Simulation summary

At the r²SCAN+rVV10 level, the etch step (*O)3SiH + HF(g) + H2O(g) → (*O)3SiF + H2(g) + H2O(g) (HF replacing H, with H2O as the proton's relay) on α-cristobalite SiO2(101) with 4.9 single silanols per nm² (1.63 nm² cell) shows a change in zero-point energy from the adsorbed reactant to the transition state of -0.02 eV, a ZPE(TS) − ZPE(separated reactants) of 0.17 eV, a ΔZPE for co-adsorption of both molecules prior to reaction of 0.19 eV and a ZPE contribution to the overall reaction energy (reactants and products both separated) of -0.14 eV.

At the optB88-vdW//rev-vdW-DF2 level, Ni(CH2CHCH2)Cp adsorbed on Si-terminated NiSi2(111) (remark: the same calculation in rev-vdW-DF2 missed its lab check on binding energies) shows a harmonic Gibbs free energy of adsorption at 10 Pa and 200 °C of -0.42 eV, a harmonic Gibbs free energy of adsorption at 10 Pa and 300 °C of -0.14 eV and a harmonic Gibbs free energy of adsorption at 10 Pa and 400 °C of 0.15 eV.

According to HSE06, a Pd substitutional on Ga (Pd<sub>Ga</sub>) in wurtzite GaN [P6<sub>3</sub>mc] (net spin 2 μB at charge +1 and 3 μB at charge 0) (remark: such energies were too low in their lab check) has a vertical emission energy for recombination of a conduction band electron with the defect in charge state +1 of 2.14 eV, a vertical absorption energy for exciting an electron from the defect at charge 0 to the conduction band of 3.11 eV, a vertical emission energy for radiative hole capture at charge state 0 of 0.10 eV and an E<sub>opt</sub> (vertical), hole photoionization to the valence band from charge +1 of 1.07 eV.

According to ωB97M-V//r²SCAN+rVV10, the reaction N-H* + B2H6 → N-B2H5* + H2 on amorphous Si<sub>2</sub>N<sub>2</sub>O (1.7 NH<sub>2</sub>/nm², 3.4 OH/nm², 3.4 NH/nm²) (1.18 nm² cell) (remark: r2SCAN+rVV10 missed its lab check on barriers; a lower path may exist; its edge-sharing tetrahedra may be unusually reactive; one patch of a glass that a learned potential made; other bonds change too; the slab has a lower form) has a surface reaction barrier starting from the adsorbed state of 1.52 eV, a transition-state level, with the zero of energy at the separated reactants of 1.10 eV and a largest barrier from any local minimum along the path of 1.57 eV.

According to ωB97M-V//ωB97X-D3(BJ), gaseous TiO(OH) (name: hydroxooxotitanium) (remark: a ground state's spin is unsure) has an anion energy change on optimisation from the neutral molecule's geometry of -0.11 eV.

At the r²SCAN with HSE06 band edges level, Mo on C's site in 4H-SiC [P63mc] (on the 2b site with 4 Si neighbours at a mean 1.88 Å, in the growth that favours it most, with chemical potentials relative to the elements of -0.31 eV for Mo and -0.04 eV for C) (remark: not converged with the cell's size; an unsure finite-size correction; not checked against measurements) shows an E<sub>form</sub> at the VBM (q = +4) of 5.27 eV and an E<sub>form</sub> at the VBM (q = +3) of 4.93 eV.

According to rev-vdW-DF2, the band of the antisymmetric Si-H stretch of SiH3 bonded to Si (2 modes per cell) at the reacting site after the step Si2H6(g) → Si2H5* + H* (at the two atoms of one dimer (bare Si and bare Ge)) on Si(001)-(2×1) slab with the remaining surface sites passivated by hydrogen (2.4 nm² cell) (remark: the product may have lower forms) has an average length of the bonds undergoing the stretching vibration of 1.496 Å.

According to rev-vdW-DF2 with HSE06 band edges, an As interstitial (As<sub>i</sub>) in hexagonal InN (with the pure elements as reservoirs) (remark: an unsure finite-size correction; a lower state may be missing; not checked against measurements) has a formation energy for E<sub>F</sub> in the middle of the band gap of 2.34 eV and a stable charge state q at midgap E<sub>F</sub> of 3 e.